rhombohedral Ga1 In1 O4 Zn1 (space group R3m), point defect As(O), modeled as an ordered structure, defect of charge -1 at the oxygen site surrounded by 1 Ga and 3 Zn atoms | HSE06 (remark: its small supercell probably lowers the symmetry) | on-site force constant of As (softest direction): 16.1 eV/Å² | on-site force constant of As (intermediate direction): 17.4 eV/Å² | on-site force constant of As (stiffest direction): 17.5 eV/Å²
Se1 Zn1, point defect As(Se), charge state -1 | HSE06 | on-site force constant of As (in any direction): 12.2 eV/Å²
wurtzite AlN (space group P63mc), As on Al's site, charge -1, 1 unpaired electron | HSE06 (remark: from a small supercell, whose images affect the defect strongly) | on-site force constant of As (softest direction): 9.7 eV/Å² | on-site force constant of As (intermediate direction): 15.5 eV/Å² | on-site force constant of As (stiffest direction): 16.3 eV/Å²